Relaxed structures from a DFT study of In substituting for Al at the (211) twin boundary in θ-CuAl2

They can include metastable forms and reference structures, such as a clean host or a free molecule. Learned potentials proposed many of the starting structures, and made any amorphous part.

A slab (96 Al and 48 Cu atoms), relaxed in r2SCAN with the first 24 atoms held:
144
Lattice="6.8402 -4.8015 0 1.689 9.603 0 0 0 39.64" pbc="T T F"
Cu 1.571 2.317 17.955
Cu 2.416 7.118 17.955
Al 5.417 0.649 18.338
Al 6.262 5.45 18.338
Al 0.703 0.057 18.611
Al 1.547 4.858 18.611
Al 2.96 -1.743 18.666
Al 3.805 3.059 18.666
Al 6.166 -2.003 18.966
Al 7.01 2.799 18.966
Cu 3.075 0.682 19.226
Cu 3.92 5.484 19.226
Cu 1.445 2.041 20.403
Cu 2.289 6.843 20.403
Al 4.431 -0.789 20.708
Al 5.276 4.013 20.708
Al 5.963 -3.666 20.989
Al 6.808 1.135 20.989
Al 1.511 -0.405 21.178
Al 2.356 4.396 21.178
Al 3.778 1.839 21.382
Al 4.623 6.64 21.382
Cu 6.763 -1.296 21.505
Cu 7.607 3.505 21.505
Al 5.055 2.01 5.045
Cu 6.973 2.776 6.388
Cu 6.264 -2.038 6.457
Al 3.257 1.101 6.716
Al 6.237 0.391 6.935
Al 4.136 5.956 6.911
Al 7.017 5.259 6.99
Al 1.67 3.557 7.072
Al 2.408 8.348 7.086
Al 4.059 -1.552 7.225
Al 4.816 3.298 7.401
Cu 0.893 1.209 7.484
Cu 1.716 6.045 7.507
Cu 2.404 -0.261 8.65
Cu 3.191 4.569 8.774
Al 6.26 -2.078 8.959
Al 7.085 2.752 8.958
Al 4.75 0.593 9.257
Al 5.579 5.371 9.308
Al 2.406 2.2 9.388
Al 3.219 7.024 9.435
Al 0.075 0.081 9.657
Al 0.876 4.88 9.658
Cu 3.904 -1.748 9.818
Cu 4.742 3.067 9.91
Cu 5.388 -3.206 11.065
Cu 6.239 1.588 11.069
Al 2.4 -0.241 11.235
Al 3.244 4.584 11.299
Al 0.897 2.436 11.578
Al 1.731 7.241 11.606
Al 5.378 -0.738 11.661
Al 6.232 4.067 11.7
Al 3.889 1.892 11.997
Al 4.747 6.728 11.996
Cu 0.057 0.107 12.207
Cu 0.886 4.905 12.222
Cu 2.39 3.433 13.387
Cu 3.248 8.243 13.387
Al 5.399 -3.151 13.61
Al 6.246 1.645 13.624
Al 3.908 -0.512 13.921
Al 4.735 4.292 13.934
Al 1.561 1.112 13.997
Al 2.413 5.913 13.998
Al 6.886 -1.023 14.348
Al 7.737 3.784 14.339
Cu 3.904 1.956 14.544
Cu 4.749 6.766 14.555
Cu 6.232 5.314 15.743
Cu 5.387 0.511 15.751
Al 2.403 3.477 15.912
Al 3.246 8.282 15.915
Al 6.88 -3.411 16.193
Al 7.723 1.39 16.191
Al 4.515 -1.811 16.408
Al 5.36 2.988 16.404
Al 3.062 0.784 16.675
Al 3.902 5.582 16.672
Cu 6.896 -0.929 16.899
Cu 7.738 3.873 16.895
Cu 5.306 0.254 22.736
Cu 6.15 5.055 22.741
Al 1.435 2.01 22.947
Al 2.281 6.813 22.946
Al 5.287 -2.233 23.382
Al 2.982 -0.618 23.353
Al 6.132 2.569 23.383
Al 3.824 4.188 23.357
Al 7.614 -0.127 23.69
Al 8.457 4.668 23.693
Cu 3.784 1.712 23.921
Cu 4.627 6.514 23.926
Cu 2.274 3.171 25.083
Cu 3.114 7.973 25.086
Al 5.278 0.173 25.29
Al 6.123 4.976 25.295
Al 6.774 -2.483 25.603
Al 7.621 2.32 25.619
Al 2.273 0.705 25.719
Al 3.127 5.505 25.74
Al 3.776 -1.953 26.037
Al 4.631 2.85 26.031
Cu 7.619 -0.151 26.238
Cu 8.463 4.651 26.246
Cu 5.274 -3.498 27.427
Cu 6.122 1.321 27.423
Al 2.289 3.129 27.641
Al 3.108 7.925 27.653
Al 3.774 0.445 27.904
Al 6.069 -1.156 27.977
Al 6.955 3.647 28.048
Al 4.604 5.262 27.979
Al 0.781 0.99 28.383
Al 1.63 5.777 28.373
Cu 3.769 -2.027 28.587
Cu 4.632 2.821 28.583
Cu 2.264 -0.542 29.776
Cu 3.117 4.244 29.842
Al 5.349 -3.501 30.007
Al 6.127 1.344 29.99
Al 0.691 3.451 30.118
Al 3.128 1.728 30.193
Al 1.601 8.252 30.224
Al 3.933 6.602 30.327
Al 4.633 -0.871 30.671
Al 5.455 4.005 30.837
Cu 1.581 5.745 30.92
Cu 0.843 1.058 30.98
Cu 6.933 2.512 32.142
Cu 6.236 -2.3 32.258
Cu 3.623 5.022 32.276
Al 2.375 -0.293 32.372
Al 2.13 2.988 32.375
Al 4.584 1.701 32.511
Al 7.735 4.785 32.548
Al 6.864 0.079 32.615
Al 5.518 6.574 32.652
Al 2.484 7.17 32.813
Cu 4.612 -0.698 33.139
